Calculated properties

monoclinic Hf2TiS6 (space group C2/m), two-dimensional (2D) nanosheet, 1 layer by LDA -> ionization potential (IP) 6.28 eV
monoclinic Lu2Si2O7 (space group C2/m), (1 1 0) surface, 10.6 Å film by PBEsol -> ionization potential (IP) 6.63 eV
zinc-blende GaN (space group F-43m), (110) surface, 6.4 Å film by LDA -> ionization potential (IP) 6.03 eV [experimental value: GaN (P63mc): ionisation energy = 7.5 eV (p-type; sum of electron affinity and band gap)]
2H-WTe2 (space group P63/mmc), sheet, 1 layer by vdW-DF-cx -> ionization potential (IP) 4.86 eV